According to HSE06, a Zn-site vacancy in B4 ZnO (charge +1, spin 3/2, about C3v symmetry, nucleus: Zn with 4 O at 1.94 to 2.00 Å, 2.0 Å from the atom with the most spin, mean of 6 alike) (remark: the isotropic part lacks core polarization) has a ⁶⁷Zn HFC tensor eigenvalue of least magnitude of -5.43 MHz, an intermediate-magnitude principal value of the ⁶⁷Zn hyperfine tensor of -5.92 MHz and a ⁶⁷Zn principal hyperfine coupling constant (largest in magnitude) of -7.49 MHz.